In2N7P3 in P-421m, #113, (101) face by r2SCAN → surface energy 1.33 J/m²
Na7O6P in Pna21, #33 by r2SCAN → calculated electronic band gap 2.82 eV